Task: estimate the harmonic transition-state theory on r2SCAN+rVV10//rev-vdW-DF2 result for the reaction TiCpNCl3* → TiCpCl3* + N* on N/Ti-terminated TiN(100) (remark: the same calculation in rev-vdW-DF2 missed its lab check on barriers; an adsorbed state has a lower form, perhaps behind a barrier; no saddle was found on the path).
Answer: base-10 logarithm of the per-site reverse rate constant in s⁻¹ at 300 °C and unit coverages 9.8